At the DD-PBE0 on HSE06 geometries level, the tin-chromium pair (Sn_Si–Crᵢ) in diamond cubic elemental silicon (space group Fd-3m, no. 227) (charge +1, spin 5/2, about C2v symmetry, nucleus: Si with 4 Si at 2.33 to 2.42 Å and 1 Cr at 2.48 Å, 2.48 Å from the atom with the most spin, mean of 2 alike) (remark: the isotropic part lacks core polarization) shows an isotropic ²⁹Si hyperfine parameter A_iso of 6.58 MHz and an anisotropic part b of the silicon-29 hyperfine interaction (where A∥ = a + 2b) of 0.88 MHz.